Computed values

- LuY [P-6m2]: LDA V/N 28 Å^3/atom
- tetragonal S4SnTi [I-4], -3% uniaxial strain along [001]: GW (G0W0 from PBE) calculated band-gap energy 2.1 eV
- orthorhombic ordered W0.5Mo0.5Si2 [Cmmm], +1.5% biaxial strain in the (100) plane: rSCAN density of states N(E) averaged over approximately EF ± 0.2 eV 0.071 states/eV per atom
- 1T-hafnium disulfide, -1% uniaxial strain along [11-20]: PBE+D3(BJ) calculated smallest valence-to-conduction band gap at the same k-point 1.768 eV
- rhombohedral ordered Ge2.5Si0.5N4 [R-3m], -3.6% uniaxial strain along [1-100], other dimensions held: PBEsol calculated smallest valence-to-conduction band gap at the same k-point 1.913 eV
- hexagonal AgK5Se3 [P-62m]: HSE06 calculated band-gap energy 1.9 eV
- gallium antimonide: r²SCAN+D3(BJ) V/N 28 Å^3/atom
- orthorhombic CuMnSeTe [Fmm2]: rev-vdW-DF2 (remark: not the ground state) ρ_calc 6.100 g/cc, average nearest-neighbor distance 2.485 Å, cell length a 7.713 Å, unit cell dimension b 7.747 Å, unit cell dimension c 11.85 Å, Mn-site bond length averaged over the 8 nearest neighbours 2.636 Å